{"formula": "amorphous InGaZnO4 with 6.9 OH per nm²", "xc": "r2SCAN ΔSCF on r2SCAN+rVV10 geometries", "remark": "its lab check passed, but had no case like this; one small patch, and a learned potential made the glass; the surface is metastable, as it has a lower form; its calibration, in a metal, may not carry over", "EB(In 3d5/2) (interior site ~5 Å deep, E_vac = 0, calibrated to one experimental line) [eV]": 448.97, "EB(Ga 2p3/2) (interior site ~5 Å deep, E_vac = 0, calibrated to one experimental line) [eV]": 1121.72, "EB(Zn 2p3/2) (interior site ~5 Å deep, E_vac = 0, calibrated to one experimental line) [eV]": 1025.85}